{"formula": "baddeleyite-type hafnium dioxide", "case": "complex formed by a Sr dopant on a Hf site and a Ti dopant on a Hf site, charge -1, spin 1/2, about C1 symmetry, nucleus: Sr with 7 O at 2.27 to 2.55 Å, part of the defect, 4.45 Å from the atom with the most spin", "xc": "r²SCAN on HSE06 geometries", "remark": "this charge is never the stable one; the isotropic part lacks core polarization", "isotropic hyperfine interaction constant A_iso for ⁸⁷Sr [MHz]": -11.4, "dipolar hyperfine coupling constant T of ⁸⁷Sr (A∥ = a_iso + 2T) [MHz]": -2.33}
{"formula": "added V atom in a-Ta₃₉Al₁₄N₄₇", "case": "initially placed in the largest voids and relaxed, averaged over sites", "xc": "RPBE on r²SCAN geometries", "remark": "not checked against measurements; a learned potential made the glass", "dissolution energy relative to bulk V [eV]": 1.09}
{"formula": "monatomic hydrogen adsorbed on the (111) facet of Al₃Sc terminated by both Al and Sc after adsorption of 10.3 scandium atoms per square nanometer", "case": "supercell area of 1.16 nm²", "xc": "rev-vdW-DF2", "remark": "the program warned about an electronic state", "shortest H-Sc distance (adsorbate H, surface Sc) [Å]": 2.08}
{"formula": "C on Hf's site near the interface of monoclinic HfO2(001) on amorphous SiO2", "case": "site bonded to 7 O atoms, 0.4 Å on the monoclinic HfO₂ side of interface 2", "xc": "HSE06", "remark": "one site in one model", "M_tot (spin) for charge state +2 [μB]": 0.00, "shortest bond length of the C atom, to O, charge state +2 [Å]": 1.260, "q_IAO(C), charge state +2 [e]": 0.81}
{"formula": "indium aluminum phosphide (InAlP₂)", "sg": "P4̄m2", "case": "Sn dopant on an Al site", "xc": "HSE06", "remark": "a lower state may be missing; a charge may not be stable; this method missed its lab check on levels", "emission FWHM at 300 K for hole capture in charge state 0 [eV]": 0.34}
{"formula": "OH-terminated SiO₂(101) (α-cristobalite, single silanols, 4.9 OH nm⁻²)", "case": "etch step (*CH2)Si(CH3)3 + HF(g) + NH3(g) → *CH3 + NH3(g) + SiF(CH3)3(g) (HF breaking the last Si-C back bond, with NH3 as the proton's relay), cell area 1.63 nm²", "xc": "r²SCAN+rVV10", "remark": "the saddle covers only part of the step; charges from the smooth valence density", "atoms-in-molecules charge on the reacting carbon atom in the transition structure [e]": -1.26, "atoms-in-molecules charge on the reacting silicon atom in the transition structure [e]": 2.81, "atoms-in-molecules charge on the reacting fluorine atom in the transition structure [e]": -0.87, "atoms-in-molecules charge on the reacting nitrogen atom in the transition structure [e]": -1.26}
{"formula": "surface of amorphous InGaZnO₄, initially bare, with 7.7 HCl per nm² added", "case": "recoil ejection of ZnCl from the surface, kick away from the surface along its normal, on ZnCl as a whole incl. bridging ligands, 1 Zn-O, 2 Zn-Cl and 1 Cl-Zn anchoring bonds, Zn 0.91 Å below the topmost atom, 1.16 nm² cell, 0 K", "xc": "r²SCAN", "remark": "a learned potential made the glass", "mean Bader charge ⟨q_Cl⟩ of its bonding partners before the recoil [e]": -0.60, "mean Bader charge ⟨q_O⟩ of its bonding partners before the recoil [e]": -1.28, "mean Bader charge ⟨q_Zn⟩ of its bonding partners before the recoil [e]": 1.21}
{"formula": "freestanding ZrO₂ membrane with (101) faces and 6 cation layers, derived from the tetragonal P42/nmc polymorph", "case": "indices referred to a 3.6 × 3.6 × 5.2 Å cell, clean surfaces, 1 Be substituting for Zr and 1 O vacancy per 45 Å² surface cell, dopants in the top cation layer", "xc": "r²SCAN+rVV10", "remark": "this method missed its lab check; the doped film is only metastable with the dopants in the middle", "segregation energy of Be from the film's middle, negative if favorable [eV per Be]": -1.562}
{"formula": "CuInP2S6-type monolayer of AgBiP2Se6 at the transition state of uniform reversal with its dipole opposite to the polar form's", "case": "dipole-up polar phase, field D/ε0 applied out of plane, upward positive, no ionic relaxation", "xc": "LDA", "remark": "not checked against measurements", "energy relative to its polar form at 2 V/nm [meV per 10-atom cell]": 77.87}
{"formula": "monoclinic gallia", "case": "complex formed by a Be dopant on a Ga site and a Hf dopant on a Ga site, charge +1, spin 1/2, on the Ga site with 4 O at a mean 1.84 Å and the Ga site with 6 O at a mean 2.00 Å, about C1 symmetry, nucleus: Ga with 6 O at 1.91 to 2.11 Å, 2.11 Å from the atom with the most spin", "xc": "r²SCAN on HSE06 geometries", "⁶⁹Ga quadrupolar coupling constant CQ [MHz]": 21.1, "net spin within the atom's Voronoi cell [electrons]": -0.007}
{"formula": "amorphous In-Zn oxide (In:Zn = 1:5)", "case": "Zn atom (bonded to 4 O; 2.47 Å from the defect) at interstitial H (charge +1; as a hydroxyl; nearest metals Zn at 2.3 Å, Zn at 2.4 Å, Zn at 2.5 Å, Zn at 2.6 Å and Zn at 3.1 Å)", "xc": "r²SCAN", "remark": "not checked against measurements; a learned potential made the glass; without the cell's charged background, about 0.2 eV higher per unit of positive charge; with the core hole its sign may differ", "Zn 1s XPS binding energy shift (initial-state approximation) referenced to the mean of all Zn sites in the defect-free film [eV]": -0.14, "change in the atom's initial-state Zn 1s binding energy on introducing the defect [eV]": 0.08}
{"formula": "alpha-aluminium oxide", "case": "Pb dopant on an Al site, lowest-energy configuration for each charge state", "xc": "DD-r²SCAN", "remark": "not checked against measurements", "defect relaxation volume for q = 0 [Å3]": 14.9}
{"formula": "In-Ga-Zn oxide (amorphous, 1:2:1 metal atomic ratio)", "case": "Zn atom (bonded to 3 O and 1 H; to 4 O without the defect; 1.77 Å from the defect) at interstitial H (charge -1; as H on metal; nearest metals Zn at 1.6 Å, Zn at 1.8 Å, Zn at 2.9 Å, In at 3.3 Å and Ga at 3.5 Å)", "xc": "r²SCAN", "remark": "such values missed their lab check; a learned potential made the glass; usually not the lowest form at this charge; includes a lasting rearrangement of the glass", "nuclear quadrupole coupling constant C_Q of ⁶⁷Zn [MHz]": 20.0, "asymmetry ηQ of the quadrupole coupling tensor": 0.68}
{"formula": "nickel", "sg": "Fm3̄m", "case": "He interstitial defect, in the energetically most favorable arrangement on its migration route", "xc": "RPBE", "remark": "this method missed its lab check", "isotropic elastic dipole (positive for lattice expansion) [eV]": 10.2}
{"formula": "clean Mo(110)", "case": "one impact of a neutral 50 eV Ar atom, normal incidence, impact parameter 0.87 Å to a topmost Mo and 0.84 Å to a second Mo 2.1 Å below the top, T = 0 K, at maximum force on the projectile", "xc": "RPBE on r²SCAN geometries", "remark": "not checked against measurements; one trajectory, not a mean", "relative potential energy (reference: substrate at rest, projectile far from the surface) [eV]": 25.90}
{"formula": "Pt(CH3)3Cp adsorbed on Si-terminated PtSi(011) (axes b < a < c) precovered with 3.8 CH3 per nm²", "case": "supercell area of 1.58 nm²", "xc": "rev-vdW-DF2", "remark": "this method missed its lab check on clean surfaces; it binds differently on the clean surface", "change in E_ads with respect to the pristine surface (positive = less strongly bound) [eV]": -0.74}
{"formula": "otherwise H-covered Si(110)", "case": "reaction CH3* + H* → CH4(g) (recombinative desorption) at two top atoms that face each other across a trough (Si-CH3 and Si-H), 1.25 nm² cell", "xc": "rev-vdW-DF2//r²SCAN+rVV10", "remark": "r2SCAN+rVV10 missed its lab check on barriers", "activation energy relative to the initial point of the path [eV]": 2.77, "barrier for the back reaction of the adsorbed products [eV]": 0.88}
{"formula": "β-Si₃N₄(0001) with 6.0 OH/nm² and 6.0 NH/nm²", "case": "band of the Si-O stretch of O bonded to Hf and Si (mixed with the Hf-O stretch of O bonded to Hf and Si; one mode per cell) at the reacting site after the step O-H* + HfCl4 → O-HfCl3* + HCl, 1.5 nm² surface cell", "xc": "PBEsol", "remark": "the product may have lower forms", "average length of the bonds undergoing the stretching vibration [Å]": 1.644}
{"formula": "interstitial H in amorphous Sn-Zn oxide (Sn:Zn = 1:2)", "case": "mean over sites, Fermi level at the conduction band minimum, against ½H2", "xc": "HISS", "remark": "a learned potential made the glass; not checked against measurements", "energy of formation for charge state +1 [eV]": -0.42}
{"formula": "W at the Σ7 (321)[-111] symmetric tilt grain boundary in fcc Cu", "case": "one solute atom per 0.96 nm²", "xc": "RPBE", "remark": "only its sign in r2SCAN was checked against measurements", "Rice-Wang change in work of separation per solute atom, solute left in its as-cleaved position (negative if embrittling) [eV]": 0.93}
{"formula": "zinc blende gallium(III) arsenide", "case": "Ta dopant on a Ga site, lowest-energy configuration for each charge state", "xc": "HSE06", "charge-state transition level (0/+1) referenced to the VBM [eV]": 0.57, "pressure coefficient of the (+1/0) charge transition level with respect to the valence band edge [meV/GPa]": -7, "d(EC − ET)/dp, +1/0 level [meV/GPa]": 124}
{"formula": "cubic boron arsenide", "case": "P dopant on a B site, q = +1, spin S = 1/2", "xc": "PBEsol (partly with r²SCAN force constants) + T-matrix", "remark": "not checked against measurements; leaves out scattering by the defect's spin or reorientation; rough, as its electronic state depends on the k-points", "lowest phonon scattering resonance frequency (sharp or broad) from phase-shift analysis [THz]": 2.9}
{"formula": "titanium monocarbide", "sg": "Fm3̄m", "case": "Fe diffusion via vacancies, Ti-site substitutional–vacancy pair, vacancy also on the Ti site", "xc": "optB86b-vdW on r²SCAN geometries", "remark": "not checked against measurements; an upper bound; a lower path may be missing; activation energies built on it missed their lab check", "migration barrier in all three dimensions [eV]": 6.13, "energy of the highest solute–vacancy exchange transition state above the lowest-energy solute–vacancy pair [eV]": 5.74}
{"formula": "monoclinic (P21/c) ZrO2 with Gd on 12.5% of the cation sites and compensating vacancies on 3.12% of the O sites", "case": "clamped to the polar phase's (001) plane at +2% biaxial strain, in its own lowest orientation, one quasi-random Zr28Gd4O62 cell", "xc": "HSE06 on r²SCAN+rVV10 geometries", "remark": "not checked against measurements; a more distorted form of the stress-free polar phase is lower; 4f levels left out", "highest occupied level relative to that of the polar Pca2_1 film, aligned at the anions [eV]": -0.03, "conduction-band-minimum shift from the polar Pca21 film's value, anion-aligned [eV]": 0.10}
{"formula": "dissociation of adsorbed CH₃N(C)CHCHO into adsorbed CH₃N(C)CHCO and H on Co(0001)", "xc": "harmonic transition-state theory on rev-vdW-DF2", "remark": "this method missed its lab check on barriers", "200 °C forward rate constant, log10(k/s⁻¹)": 8.0, "300 °C forward rate constant, log10(k/s⁻¹)": 8.8, "400 °C forward rate constant, log10(k/s⁻¹)": 9.4, "base-10 logarithm of the per-site reverse rate constant in s⁻¹ at 300 °C and unit coverages": 6.2}
{"formula": "OH⁻-mediated Si–Ge bond scission in the SiGe model cluster Si(GeH₃)(OH)F-GeH₃ in water", "case": "3 additional explicit H₂O, etchant at 1 mol L⁻¹, associative reaction path", "xc": "LC-ωPBE-D3(BJ)/SMD//B3LYP-D4", "remark": "this method missed its lab check", "Gibbs free energy of association of the separated reactants into the reactant complex at 25 °C [kJ mol⁻¹]": -14.7, "free energy of TS1 with respect to the isolated reactants at 25 °C (Si–O formation with 2 H transfers) [kJ mol⁻¹]": 27.1, "free energy of intermediate 1 (adduct) at 25 °C with respect to the separated reactants [kJ mol⁻¹]": -20.3, "ΔG(isolated reactants → transition state 2) for cleavage of the Si–Ge bond at 25 °C [kJ mol⁻¹]": 1.0, "G_rel of intermediate 2 after bond scission and attachment of a new group to the center (25 °C, reference: separated reactants) [kJ mol⁻¹]": -23.6, "Gibbs free energy change at 25 °C from the isolated reactants to the third transition state (transfer of hydrogen) [kJ mol⁻¹]": -22.8}
{"formula": "ZnF₂(110) with one added ZnF₂ unit", "case": "ligand transfer F* + AlCl(CH3)2 → CH3* + AlFCl(CH3), which hands CH3 to the added Zn atom (originally bonded to 5 F), 1.65 nm² supercell", "xc": "HSE06-D3(BJ)//r²SCAN+rVV10", "remark": "not checked against measurements; a surface atom is also pulled from its site", "reaction energy from the deepest bound state found to the separated products [eV]": 2.62}
{"formula": "Si0.5Ge0.5(100)-(2×1), with one Cl on each dimer atom", "case": "etch step (*Si)GeCl3 + H(g) → *Si• + GeHCl3(g) (H• breaking the last Ge-Si back bond, from the Ge side; once the site has reacted with 2 Cl2), at a site where one Ge atom starts bonded to Cl at 2.17, Cl at 2.17, Cl at 2.17, Si at 2.52 Å, 1.22 nm² cell", "xc": "HSE06-D3(BJ)//r²SCAN+rVV10", "remark": "not checked against measurements; includes the strain of a crowded layer; one random arrangement of the alloy; other bonds change too", "E_rxn, isolated reactants to isolated products [eV]": -2.86}
{"formula": "bilayer of MoSiGeN4 (N-Ge-N-Mo-N-Si-N from the bottom) on MoSiGeN4 (N-Si-N-Mo-N-Ge-N from the bottom) sliding from AbBcBbA BaAcAaB to AbBcBbA CbBaBbC stacking", "case": "site letters run upward through the stack, cations lowercase and anions uppercase", "xc": "optB86b-vdW", "remark": "not checked against measurements", "unit-cell parameter frozen at the single-layer value [Å]": 2.953, "peak interlayer shear stress (out of AbBcBbA BaAcAaB stacking) [MPa]": 939}
{"formula": "reaction H2* + Br* → HBr* + H* on Al-terminated D023-ZrAl3(110)", "xc": "rev-vdW-DF2", "remark": "the saddle has no imaginary mode on a rigid slab", "d(H–H) at the saddle point for the bond being cleaved [Å]": 1.73, "TS H···Br distance (bond formation) [Å]": 1.47, "net Bader charge on the adsorbate in the activated complex [e]": -0.82, "ZPVE correction to the forward barrier height [eV]": -0.01}
{"formula": "Ru-Al compound Ru₂Al₃", "sg": "I4/mmm", "case": "Mg diffusion via vacancies, Ru-site substitutional–vacancy pair, vacancy also on the Ru site", "xc": "r²SCAN", "magnetic moment of the magnesium atom in the minimum-energy configuration [μB]": 0, "relaxation volume in the lowest-energy state [Å3]": 6.3, "minimum Mg-Al distance in the ground state [Å]": 2.72, "minimum Mg-Ru distance in the ground state [Å]": 3.03}
{"formula": "In-Ga-Zn oxide (amorphous, 2:1:1 metal atomic ratio)", "case": "O atom (neighbours Ga at 1.83 Å (which has 4 O), In at 2.10 Å (2 O), In at 2.12 Å (6 O); 3.21 Å from the defect) at an O vacancy holding one H (charge 0; as H on metal; the missing O was bonded to 1 In, 1 Ga and 1 Zn; nearest metals Ga at 1.7 Å, Zn at 1.9 Å, In at 2.5 Å, In at 3.7 Å and In at 3.9 Å)", "xc": "HSE06 on r²SCAN geometries", "remark": "not checked against measurements; a learned potential made the glass; it may ionize in a larger cell; this form is never the stable one in HSE06", "A_iso(¹⁷O) [MHz]": -55.0, "¹⁷O HFC tensor principal value of least magnitude [MHz]": -46.0, "oxygen-17 principal hyperfine parameter A of intermediate magnitude [MHz]": -46.7, "oxygen-17 principal hyperfine parameter A of largest magnitude [MHz]": -72.2}